Calculated properties

Within r²SCAN, Pd2Pt3Ga (C2/m) is found to have a ⟨ε2^inter⟩ (800–2500 nm) of 54.

B4 Ir1 La2 Ru4 (Fmmm) was studied in r²SCAN, where its ⟨ε2^inter⟩ (800–2500 nm) equals 33.

Within r²SCAN, Mo3 Ta1 V2 (P4/mmm) is found to have a ⟨ε2^inter⟩ (800–2500 nm) of 33.

Ta1 V4 W3 (Pmmm) was studied in r²SCAN, where its ⟨ε2^inter⟩ (800–2500 nm) equals 25.